PtCo3 (Pm-3m); TM (remark: doubtful); mean Fermi velocity: 3.090 10⁵ m/s
tetragonal InCuPd$_2$ (P4/mmm), +1% (110) biaxial strain; TM (remark: doubtful); mean Fermi velocity: 5.960 10⁵ m/s
Ti2FeGa (F-43m), on the lattice of Mn2FeGa; DFT-PBEsol; mean Fermi velocity: 1.886 10⁵ m/s; shear modulus (Hill average): 65.90 GPa; Young's modulus (Hill average): 184.5 GPa; elastic constant C11: 342.5 GPa; elastic constant C12: 289.2 GPa; elastic constant C44: 118.8 GPa
InBi2 (P6/mmm), +0.8% uniaxial strain along [1-100]; DFT-r2SCAN (remark: doubtful); mean Fermi velocity: 10.68 10⁵ m/s